Calculated properties

formula  case  method  remark  result
thermal ALD of CuAl2 on Al-terminated θ-CuAl2(001) from Cu(P(CH3)3)Cp, then AlH(CH3)2  doses: 10 Pa for 2 s then 100 Pa for 10 s, with 5 s purges  a mean-field microkinetic model on rev-vdW-DF2 (worse than guessing on published processes)  this model missed its lab check; the precursor already loosens a ligand as it lands; the model has no sink for the precursor's carbon, so any that stays limits growth; saturation is unsure, as dense layers rebuild the surface; the cycles deposit an excess of the co-reactant's metal, with solid C favoured; the co-reactant alone keeps depositing its own metal; not yet steady  net Cu growth per cycle (200 °C) 0.00 atoms/nm²
thermal ALD of Cu on Cu(111) from [Cu(Me-amd)]2, then HI, then H2  doses: 10 Pa for 2 s then 100 Pa for 10 s then 100 Pa for 10 s, with 5 s purges, Me-amd: N,N'-dimethylacetamidinate  a mean-field microkinetic model on optB88-vdW//rev-vdW-DF2 (worse than guessing on published processes)  this model missed its lab check; the precursor already loosens a ligand as it lands; the model has no sink for the precursor's carbon, so any that stays limits growth; self-limited growth  net Cu growth per cycle (100 °C) 2.1 atoms/nm²